When CsK2InBr4 (I4/mmm) is calculated with r2SCAN+rVV10, the enthalpy of formation is -1.79 eV atom⁻¹.
We ran r2SCAN+SOC on Hf3Ru2Pd (P4/mmm) (remark: doubtful: it includes the strain energy of another functional's geometry) and found that its enthalpy of formation is -0.77 eV atom⁻¹.
When orthorhombic PtAlIn3Ga (I212121, No. 24) is calculated with MACE-MPA-0 (machine-learned potential), the enthalpy of formation is -0.26 eV atom⁻¹.
We ran DFT-LDA on tetragonal YNiCuSi2 (I-4m2, No. 119) (remark: doubtful: it includes the strain energy of another functional's geometry) and found that its enthalpy of formation is -0.76 eV atom⁻¹.